First-principles data

Crystal	Symmetry	Case	Functional	Remark	Result
PbBiSbB2O7	R3, #146	-	GGA-PBEsol	-	V/N 13.4 Å³/atom
Cd4OS3	Pmn21, #31	-1.5% [100] uniaxial strain	GGA-PBEsol	-	computed E_gap 0.58 eV
Ti3CrB4	R-3m, #166	-	r2SCAN meta-GGA	doubtful: it includes the strain energy of another functional's geometry	ΔEf -0.31 eV per atom
Sc2Al2GaN5	R-3m, #166	-	r2SCAN meta-GGA	-	ΔEf -1.41 eV per atom
AgMnTiS4	Imma, #74	-	HSE06 hybrid DFT	-	net magnetization 0.00 μ_B/atom
RbCuScF6	P312, #149	with the lattice vectors of RbCuAlF6	r2SCAN meta-GGA	-	net magnetization 0.11 μ_B/atom
Ge2S2SeTe	Pm, #6	(100)-plane biaxial strain: +0.5%	rev-vdW-DF2	-	computed E_gap 0.00 eV
ZrNbMn4	F-43m	spins tetrahedral	rev-vdW-DF2	-	average DOS within approximately ±0.2 eV of the Fermi level 1.805 states/eV per atom; largest local magnetic moment (spin contribution) 0.029 μ_B
Pd5PtC2	C2, #5	-	r2SCAN meta-GGA	-	average distance from the Pt site to its 2 nearest neighbors 2.015 Å
CdSr2RhO5	Immm, #71	-	GGA-PBEsol	-	V/N 14.0 Å³/atom
Xe (xenon)	P63/mmc, #194	-	r2SCAN+D3(BJ)	-	V/N 61.2 Å³/atom
NbIrSi	Pnma, #62	-	r2SCAN+SOC	-	ΔEf -0.92 eV per atom